Calculated properties

polar orthorhombic Hf<sub>0.5</sub>Zr<sub>0.5</sub>O<sub>2</sub> (space group Pca2_1) with 6.25% of the cations replaced by Al and 3.12% of the anions replaced by H, zero stress, single Hf<sub>15</sub>Zr<sub>15</sub>Al<sub>2</sub>O<sub>62</sub>H<sub>2</sub> SQS cell, homogeneous polarization switching with polar and spacer layers interchanged; DFT-PBEsol (remark: the same calculation in r2SCAN+rVV10 missed its lab check; the saddle didn't fully converge; real films switch at far lower fields); forward intrinsic coercive field (maximum-slope estimate from the switching path): 10.1 MV/cm; theoretical intrinsic coercivity from the steepest slope of the polarization-reversal path, backward: 6.3 MV/cm
polar orthorhombic (Pca21) HfO<sub>2</sub> with Li on 6.25% of the cation sites and compensating vacancies on 4.69% of the O sites, σ = 0, Hf<sub>30</sub>Li<sub>2</sub>O<sub>61</sub> SQS (one configuration), homogeneous P reversal through P4_2/nmc; DFT (r2SCAN) (remark: the same calculation in r2SCAN+rVV10 missed its lab check; the tetragonal structure is distorted; real films switch at far lower fields); forward intrinsic coercive field (maximum-slope estimate from the switching path): 9.8 MV/cm; theoretical intrinsic coercivity from the steepest slope of the polarization-reversal path, backward: 10.9 MV/cm
Hf<sub>0.5</sub>Zr<sub>0.5</sub>O<sub>2</sub>, polar orthorhombic phase (Pca21), -3% biaxially strained (011) film, disorder represented by a single Hf<sub>16</sub>Zr<sub>16</sub>O<sub>64</sub> SQS, concerted polarization flip via Pbcm as the oxygens pass between cations from one side of their plane to the other; r²SCAN+rVV10 (remark: this method missed its lab check; real films switch at far lower fields); forward intrinsic coercive field (maximum-slope estimate from the switching path): 16.9 MV/cm; theoretical intrinsic coercivity from the steepest slope of the polarization-reversal path, backward: 17.6 MV/cm
polar orthorhombic HfO<sub>2</sub> (space group Pca2_1) with 12.5% of the cations replaced by Y and 6.25% by Mo, zero stress, single Hf<sub>26</sub>Y<sub>4</sub>Mo<sub>2</sub>O<sub>64</sub> SQS cell, homogeneous polarization switching with polar and spacer layers interchanged; r²SCAN+rVV10 (remark: this method missed its lab check; another path to the same state is lower; real films switch at far lower fields); forward intrinsic coercive field (maximum-slope estimate from the switching path): 13.0 MV/cm; theoretical intrinsic coercivity from the steepest slope of the polarization-reversal path, backward: 12.7 MV/cm
wurtzite Al0.67Sc0.33N with As on 8.33% of the anion sites, stress-free, one quasi-random Al32Sc16N44As4 cell, uniform polarization reversal through the layered hexagonal structure; DFT (r2SCAN) (remark: the same calculation in r2SCAN+rVV10 missed its lab check; real films switch at far lower fields); forward intrinsic coercive field (maximum-slope estimate from the switching path): 28.0 MV/cm; theoretical intrinsic coercivity from the steepest slope of the polarization-reversal path, backward: 28.9 MV/cm
polar orthorhombic (Pca21) HfO2 with Y on 6.25% of the cation sites and compensating vacancies on 1.56% of the O sites, (001) film at -3% biaxial strain, one quasi-random Hf30Y2O63 cell, uniform polarization reversal with oxygen crossing the cation planes, through Pbcm; DFT-PBEsol (remark: the same calculation in r2SCAN+rVV10 missed its lab check; real films switch at far lower fields); forward intrinsic coercive field (maximum-slope estimate from the switching path): 19.8 MV/cm; theoretical intrinsic coercivity from the steepest slope of the polarization-reversal path, backward: 18.9 MV/cm
AlN (wurtzite), Ca content 8.33% and Hf content 8.33% of cation sites, (0001) film, 0% biaxial strain, Al<sub>40</sub>Ca<sub>4</sub>Hf<sub>4</sub>N<sub>48</sub> SQS cell, homogeneous polarization switching via the h-BN-like structure; r²SCAN+rVV10 (remark: this method missed its lab check; real films switch at far lower fields); forward intrinsic coercive field (maximum-slope estimate from the switching path): 31.5 MV/cm; theoretical intrinsic coercivity from the steepest slope of the polarization-reversal path, backward: 30.0 MV/cm
AlN (wurtzite), Sr content 12.5% and Si content 12.5% of cation sites, stress-free, single Al<sub>36</sub>Sr<sub>6</sub>Si<sub>6</sub>N<sub>48</sub> special quasirandom structure, collective polarization reversal through the hexagonal-BN-like intermediate; DFT-PBEsol (remark: the same calculation in r2SCAN+rVV10 missed its lab check; real films switch at far lower fields); forward intrinsic coercive field (maximum-slope estimate from the switching path): 36.0 MV/cm; theoretical intrinsic coercivity from the steepest slope of the polarization-reversal path, backward: 34.7 MV/cm